First-principles data

aqueous [Ru(NH3)4(OH)(H2O)]²⁺ ion, octahedrally coordinated, doublet spin state / ωB97M-V/SMD//B3LYP-D4 with no outer waters / intrinsic atomic orbital charge on Ru 1.23 e / mean intrinsic atomic orbital charge per ammonia ligand 0.28 e / intrinsic atomic orbital charge on the water ligand 0.17 e / intrinsic atomic orbital charge on the hydroxide ligand -0.51 e / intrinsic atomic orbital charge on the most positive H 0.438 e / spin population on Ru 0.90
initially bare amorphous HfO2 surface at an adsorbed HF coverage of 10.0 nm⁻², A = 1.20 nm² per surface cell / r2SCAN+rVV10 (remark: a rebuilt layer, which a real surface needn't reach; from a provisional projection; one patch of a glass that a learned potential made) / mean ICOHP of the intact back bonds to O before the modification (lifted surface Hf bonded to 6 F of the added atoms) -6.46 eV / mean ICOHP of the intact back bonds to O after the modification (lifted surface Hf bonded to 6 F of the added atoms) -3.78 eV
amorphous In-Ga-Zn oxide (In:Ga:Zn = 2:1:3), O atom (neighbours Ga at 1.93 Å (which has 4 O), Zn at 2.02 Å (3 O), Zn at 2.13 Å (4 O), In at 2.14 Å (5 O); 2.79 Å from the defect) at an O vacancy holding one H (charge +1; as H on metal; the missing O was bonded to 1 In, 1 Ga and 2 Zn; nearest metals Ga at 1.8 Å, Zn at 2.0 Å, Zn at 2.4 Å, In at 2.6 Å and Zn at 3.5 Å) / LAK ΔSCF on r2SCAN geometries (remark: not checked against measurements; a learned potential made the glass; without the cell's charged background, about 0.2 eV higher per unit of positive charge) / core-level O 1s binding-energy shift (relative to its element's mean in the defect-free film) 0.75 eV
the aqueous equilibrium [In(H2O)6]³⁺ + C3H3N2⁻ ⇌ [In(C3H4N2)(OH)(H2O)4]²⁺ + H2O, ligand, in any protonation state: imidazole / PBE0-D3(BJ)/SMD//B3LYP-D4 with 12 explicit outer waters (remark: the same calculation in ωB97M-V/SMD missed its lab check; the method's mean absolute error on like measurements is 2.2 log units) / log10 of the binding constant at 25 °C 15.7
gaseous Co(CO)2(NO)(OH2), name: aquadicarbonyl(nitrosyl)cobalt / r2SCAN-D4//ωB97X-D3(BJ) (remark: not checked against measurements) / vertical ionization energy 7.75 eV / adiabatic ionization energy 7.42 eV / adiabatic electron affinity (the anion is in loosely held pieces) 1.82 eV / anion vertical detachment energy (the anion is in loosely held pieces) 2.64 eV
aqueous-phase reaction of H3PO4 with SiF2(OH)(OSiH3) to form SiF2(OH)(OP(O)(OH)2) and SiH3(OH), 1 M in pure H2O, no dissociation, no explicit solvent waters / DLPNO-CCSD(T)/CBS//B3LYP-D4 plus ωB97M-V/SMD solvation (remark: checked against only a few measurements) / Gibbs energy of reaction at 25 °C 23.3 kJ/mol
decomposition AlCl3I* → AlCl3* + I* over Al-terminated γ-TiAl(110) / rev-vdW-DF2 (remark: this method puts whole depositions too far uphill) / reaction energy (each species adsorbed separately) -0.64 eV
wurtzite-phase Zn0.67Mg0.33O in which sulfur occupies 2.08% of the anion positions, stress-free, Zn32Mg16O47S SQS supercell, one configuration, monodomain / DFT-HSE06 (remark: not checked against measurements) / elastic constant C11 206 GPa / elastic constant C12 112 GPa / elastic constant C13 98 GPa / elastic constant C33 194 GPa / elastic constant C44 47 GPa
dissociative electron attachment to gas-phase GeHBr3 yielding GeBr3⁻ + H / PBE0-D3(BJ)//ωB97X-D3(BJ) (remark: not checked against measurements) / thermochemical threshold energy at 0 K -0.74 eV
Al/Ni-terminated NiAl(110) with adsorbed CH3CH(CH3)CH3 / RPBE//rev-vdW-DF2 (remark: the same calculation in rev-vdW-DF2 missed its lab check) / adsorption energy (negative if bound) 0.23 eV / formation energy (against CH4(g) and H2(g)) 2.59 eV
one Hf atom on suspended single-layer 1H-MoS2 with one O substituting for S on the upper side / r2SCAN+rVV10 (remark: this method missed its lab check; a lower state that displaces an atom of the sheet isn't counted) / binding energy (at its deepest site, against the free atom, positive if bound) 4.49 eV / energy relative to bulk Hf (at its deepest site) 2.19 eV / energy relative to an adatom on the pristine sheet (at its deepest site) -1.70 eV
Nb on Mo's site beside an adatom of H in free-standing monolayer 2H-MoS2 / rev-vdW-DF2 / most stable charge with Fermi level in mid gap 0.00 e
otherwise hydrogen-terminated Si(001) 2x1 surface, reaction Si3H8(g) → SiH(SiH3)2* + H* (dissociative adsorption) at the two atoms of one dimer (bare Ge and bare Ge), lateral cell area of 2.36 nm² / r2SCAN+rVV10 (remark: this method missed its lab check on barriers) / activation barrier (from the adsorbed state) 0.44 eV / transition-state energy (relative to the separated reactants) -0.09 eV / reverse barrier 2.02 eV / overall barrier (largest rise from any state to a later one) 0.44 eV
α-cristobalite SiO2(101) terminated by 4.9 non-geminal single silanol groups per nm², reaction Ta-O-H* + HfCl4 → Ta-O-HfCl3* + HCl (next cycle's ligand exchange; following O-H* + TaCl5 → O-TaCl4* + HCl and then O-TaCl4* + H2O → O-TaCl3(OH)* + HCl and then O-TaCl3(OH)* + H2O → O-TaCl2(OH)2* + HCl and then O-TaCl2(OH)2* + H2O → O-TaCl(OH)3* + HCl and then O-TaCl(OH)3* + H2O → O-Ta(OH)4* + HCl; the grafted Ta is bonded to one O and one OH of the surface), lateral cell area of 1.63 nm² / transition-state theory on rev-vdW-DF2//r2SCAN+rVV10 (remark: r2SCAN+rVV10 missed its lab check on barriers; a higher saddle may lie on the way; the products lie above the transition state) / log10 of the rate constant of crossing the barrier in s⁻¹ (from the adsorbed state, 100 °C) 1.1 / log10 of the rate constant of crossing the barrier in s⁻¹ (from the adsorbed state, 200 °C) 3.6 / log10 of the rate constant of crossing the barrier in s⁻¹ (from the adsorbed state, 300 °C) 5.2 / log10 of the rate constant of crossing the barrier in s⁻¹ (from the adsorbed state, 400 °C) 6.3
bare TiSi2 (C54) (001), reaction Ru(tmm)(CO)3 → Ru(tmm)(CO)2* + CO* (Ru(tmm)(CO)3 = tricarbonyl(trimethylenemethane)ruthenium) at a full inhibitor layer of aniline (bound by aniline → C6H6N* + H*; 4.5 per nm²), less one molecule per cell,, 1.57 nm² periodic slab, gas held at 10 Pa / transition-state theory on r2SCAN+rVV10 (remark: not checked against measurements; a spectator ligand has slipped on or left its metal; from a constrained structure, not a true saddle; other bonds change too; the inhibitors move aside, over an unknown barrier; the slab has a lower form; the top may be a constrained point on the way into the layer; with estimated vibrations) / Arrhenius activation energy of the reaction from the adsorbed state (250 °C) 1.19 eV / log10 of the prefactor of the reaction from the adsorbed state in s⁻¹ (250 °C) 11.4 / log10 of the rate constant of the reaction from the adsorbed state in s⁻¹ (250 °C) 0.0 / log10 of the reverse rate constant in s⁻¹ (250 °C) 10.4 / log10 of the forward rate per site in s⁻¹, ignoring the reverse reaction (250 °C) -8.4
In-site Hf with added H close to the a-HfO2/a-In2O3 interface, distance from interface 1 into the amorphous In2O3: 3.0 Å / DFT-HSE06 (remark: one site in one model; this method missed its lab check) / isotropic O-17 hyperfine coupling of the atom with the most spin (charge state +3) -56.3 MHz
otherwise H-terminated 4H-SiC(000-1) with bilayer steps, reaction AlCl3(g) → AlCl2* + Cl* (dissociative adsorption; AlCl2 goes to the Si atom and Cl to the C atom) at an atom of a step's edge and a top atom bonded to it (bare Si and bare C), lateral cell area of 2.62 nm² / HSE06-D3(BJ)//r2SCAN+rVV10 with a ωB97M-V cluster correction (remark: not checked against measurements) / adsorption energy before reaction (negative if bound) -3.53 eV / reaction energy (from the separated reactants to the product) -1.16 eV
the first intermediate in the aqueous oxidation of the Si-Si bond of SiF3-SiH3 (a cluster model of silicon) by HO2⁻, 3 further explicit waters, etchant at 1 mol/L, multistep oxidation; at this point: adduct / ωB97M-V/SMD//B3LYP-D4 / Si-Si Wiberg bond order (bond to the leaving group) 0.90 / intrinsic atomic orbital charge on the central Si 1.65 e / intrinsic atomic orbital charge on the leaving Si 0.30 e / Si-O Wiberg bond order (new bond) 0.44
(10-10)-cut slab of B4 (wurtzite, P63mc) GaN with 6 cationic layers and vacuum on both sides, equilibrium in-plane lattice, per-area values based on the as-cut area, adsorbate-free / LDA on r2SCAN+rVV10 geometries (remark: not checked against measurements) / surface energy (mean of both faces) 1.9 J/m² / energy relative to the bulk wurtzite (P63mc) phase 332.4 meV per cation / magnitude of the difference between its faces' vacuum levels 0.00 eV
amorphous Ga2O3, O atom (bonded to 3 Ga; 2.59 Å from the defect) at an O vacancy (charge +2; the missing O was bonded to 3 Ga; nearest metals Ga at 2.3 Å, Ga at 2.4 Å, Ga at 2.7 Å, Ga at 3.0 Å and Ga at 3.3 Å) / HSE06 on r2SCAN geometries (remark: such values missed their lab check; a learned potential made the glass) / quadrupole coupling C_Q of ¹⁷O 5.29 MHz
the gas-phase dissociative ionization e⁻ + GeHBr3 → GeHBr2 + Br⁺ + 2 e⁻ / r2SCAN-D4//ωB97X-D3(BJ) (remark: not checked against measurements) / thermochemical threshold energy at 0 K 15.04 eV
a-InGaZnO (In:Ga:Zn = 1:1:2), O atom (bonded to 1 Ga and 2 Zn; to 1 Ga and 3 Zn without the defect; 3.53 Å from the defect) at interstitial H (charge +1; as a hydroxyl; nearest metals Zn at 2.3 Å, Zn at 2.6 Å, Zn at 2.6 Å, In at 2.7 Å and In at 2.8 Å) / DFT-r2SCAN (remark: not checked against measurements; a learned potential made the glass; without the cell's charged background, about 0.2 eV higher per unit of positive charge; with the core hole its sign may differ) / initial-state O 1s binding-energy shift (relative to its element's mean in the defect-free film) -0.66 eV / initial-state O 1s binding-energy shift (relative to the same atom without the defect) -0.32 eV
the gas-phase ion-pair formation e⁻ + SbMe2(NCO) → SbMe(NCO)⁺ + CH3⁻ + e⁻ / CCSD(T)//ωB97X-D3(BJ) (remark: not checked against measurements) / thermochemical threshold energy at 0 K 10.23 eV
XeF2/Si(100)-(2×1)-H (one H bonded to each dimer atom), coverage 0.85 per nm², reacted: split into Xe (unbound) and 2 × F (on Si), 2 Xe-F bonds opened / HSE06-D3//r2SCAN+rVV10 (remark: not checked against measurements; other products may be lower) / reactive adsorption energy from the gas (negative if exothermic) -6.64 eV